Computed values

Compound & System & Method & Remark & Result \\
\hline
amorphous InGaZnO4 of low density (4.75 g/cm³) & Ga atom (bonded to 4 O; 2.82 Å from the defect) at interstitial H (charge -1; as a hydroxyl; nearest metals Ga at 2.3 Å, Zn at 2.5 Å, Ga at 2.7 Å, Ga at 2.8 Å and Zn at 3.0 Å) & LAK on r2SCAN geometries & such values missed their lab check; a learned potential made the glass; it may ionize in a larger cell; metals trap two of the electrons, and in HSE06 such forms are almost never as stable as charge +1; includes a lasting rearrangement of the glass & quadrupole coupling C_Q of ⁷¹Ga -12.2 MHz \\
a-In–Ga–Zn–O with cation ratio In:Ga:Zn = 1:2:1 & Ga atom (bonded to 5 O; 2.95 Å from the defect) at interstitial H (charge -1; as a hydroxyl; nearest metals Ga at 2.4 Å, In at 2.5 Å, Ga at 2.8 Å, Ga at 2.9 Å and In at 3.0 Å) & LAK on r2SCAN geometries & such values missed their lab check; a learned potential made the glass; it may ionize in a larger cell; metals trap two of the electrons, and in HSE06 such forms are almost never as stable as charge +1; includes a lasting rearrangement of the glass & quadrupole coupling C_Q of ⁷¹Ga -15.7 MHz \\
amorphous-phase Ga$_2$O$_3$ & Ga atom (bonded to 5 O at 1.85 to 2.03 Å), undefected host, quenched structure no. 3 & LAK on r2SCAN geometries & such values missed their lab check; a learned potential made the glass & quadrupole coupling C_Q of ⁷¹Ga -19.9 MHz \\
a-Ga-Zn-O (cation ratio Ga:Zn = 5:1) & Ga atom (bonded to 4 O at 1.82 to 1.85 Å), undefected host, quenched structure no. 1 & LAK on r2SCAN geometries & such values missed their lab check; a learned potential made the glass & quadrupole coupling C_Q of ⁷¹Ga 17.0 MHz \\
a-Ga-Zn-O (cation ratio Ga:Zn = 2:1) & Ga atom (bonded to 4 O at 1.83 to 1.92 Å) (the higher in coupling of 2 such), undefected host, quenched structure no. 1 & r2SCAN with semicore states & such values missed their lab check; a learned potential made the glass; the sign means little, as η is near 1 & quadrupole coupling C_Q of ⁷¹Ga 17.7 MHz \\
a-In–Ga–Zn–O with cation ratio In:Ga:Zn = 1:4:1 & Ga atom (bonded to 6 O; 2.55 Å from the defect) at an O vacancy holding two H (charge +2; as one H on metal and a hydroxyl; the missing O was bonded to 1 In and 2 Ga; nearest metals Ga at 1.6 Å, Ga at 2.0 Å, In at 2.6 Å, Ga at 3.2 Å and Ga at 3.3 Å) & HSE06 on r2SCAN geometries & such values missed their lab check; a learned potential made the glass & quadrupole coupling C_Q of ⁷¹Ga 23.5 MHz \\
a-In–Ga–Zn–O with cation ratio In:Ga:Zn = 1:3:2 & Ga atom (bonded to 4 O at 1.82 to 1.86 Å) (the lower in coupling of 2 such), undefected host, quenched structure no. 4 & LAK on r2SCAN geometries & such values missed their lab check; a learned potential made the glass & quadrupole coupling C_Q of ⁷¹Ga 8.3 MHz \\
a-In–Ga–Zn–O with cation ratio In:Ga:Zn = 1:3:6 & Ga atom (bonded to 4 O; 3.75 Å from the defect) at interstitial H (charge +1; as a hydroxyl; nearest metals Ga at 2.4 Å, Zn at 2.4 Å, Ga at 2.6 Å, In at 2.9 Å and Ga at 3.1 Å) & r²SCAN & such values missed their lab check; a learned potential made the glass & quadrupole coupling C_Q of ⁷¹Ga -24.0 MHz; field-gradient asymmetry η 0.10 \\
a-In–Ga–Zn–O with cation ratio In:Ga:Zn = 2:1:1 & Ga atom (bonded to 4 O at 1.82 to 1.88 Å), undefected host, quenched structure no. 7 & r2SCAN with semicore states & such values missed their lab check; a learned potential made the glass & quadrupole coupling C_Q of ⁷¹Ga 11.9 MHz \\
a-In–Ga–Zn–O with cation ratio In:Ga:Zn = 4:1:1 & Ga atom (bonded to 5 O; 3.87 Å from the defect) at an O vacancy holding one H (charge -1; as H on metal; the missing O was bonded to 3 In and 1 Ga; nearest metals In at 1.6 Å, In at 1.7 Å, In at 2.5 Å, In at 3.3 Å and In at 3.4 Å) & r²SCAN & such values missed their lab check; a learned potential made the glass; it may ionize in a larger cell; metals trap two of the electrons, and in HSE06 such forms are almost never as stable as charge +1 & quadrupole coupling C_Q of ⁷¹Ga 14.5 MHz; field-gradient asymmetry η 0.51 \\
a-In–Ga–Zn–O with cation ratio In:Ga:Zn = 1:1:2 & Ga atom (bonded to 5 O at 1.85 to 2.14 Å), undefected host, quenched structure no. 5 & HSE06 on r2SCAN geometries & such values missed their lab check; a learned potential made the glass & quadrupole coupling C_Q of ⁷¹Ga -20.7 MHz \\
a-In–Ga–Zn–O with cation ratio In:Ga:Zn = 2:3:1 & Ga atom (neighbours O at 1.78, 1.94 and 1.95 Å; H at 1.54 Å; nearest metal Ga at 3.08 Å; 1.54 Å from the defect) at interstitial H (charge -1; as H on metal; nearest metals Ga at 1.5 Å, Ga at 1.9 Å, Ga at 3.1 Å, Ga at 3.6 Å and In at 3.8 Å) & HSE06 on r2SCAN geometries & such values missed their lab check; a learned potential made the glass; usually not the lowest form at this charge; includes a lasting rearrangement of the glass & quadrupole coupling C_Q of ⁷¹Ga -26.9 MHz; field-gradient asymmetry η 0.89 \\
a-In-Ga-O (cation ratio In:Ga = 1:5) & Ga atom (bonded to 4 O; 3.39 Å from the defect) at an O vacancy holding one H (charge -1; as H on metal; the missing O was bonded to 1 In and 2 Ga; nearest metals Ga at 1.9 Å, In at 2.0 Å, Ga at 2.4 Å, Ga at 3.4 Å and Ga at 3.6 Å) & LAK on r2SCAN geometries & such values missed their lab check; a learned potential made the glass; metals trap two of the electrons, and in HSE06 such forms are almost never as stable as charge +1 & quadrupole coupling C_Q of ⁷¹Ga 19.0 MHz \\